Computed values

Ba4NiO5 [P4/nmm] by derived from displacements and Berry phases for the dielectric response (r2SCAN+U) => lowest polar phonon frequency 31 cm^-1
FeAl2V3O12 [C2/m] by derived from displacements and Berry phases for the dielectric response (r2SCAN+U) => lowest polar phonon frequency 153 cm^-1
CuBF$_{5}$ [C2/m] by derived from displacements and Berry phases for the dielectric response (r2SCAN+U+rVV10) => lowest polar phonon frequency 117 cm^-1
TiMnSiO$_{5}$ [P$\bar{1}$] by derived from displacements and Berry phases for the dielectric response (r2SCAN+U) => lowest polar phonon frequency 75 cm^-1
Ti$_{5}$Cr$_{4}$GeO$_{18}$ [P1] by derived from displacements and Berry phases for the dielectric response (r2SCAN) => lowest polar phonon frequency 142 cm^-1
CuV$_{2}$O$_{6}$ (copper metavanadate) [P$\bar{1}$] by derived from displacements and Berry phases for the dielectric response (r2SCAN+U) => lowest polar phonon frequency 109 cm^-1
TiCuNa$_{2}$O$_{4}$ [C2/m] by derived from displacements and Berry phases for the dielectric response (r2SCAN+U) => lowest polar phonon frequency 22 cm^-1
Ti$_{2}$MnCu$_{2}$O$_{8}$ [C2] by derived from displacements and Berry phases for the dielectric response (r2SCAN+U) => lowest polar phonon frequency 121 cm^-1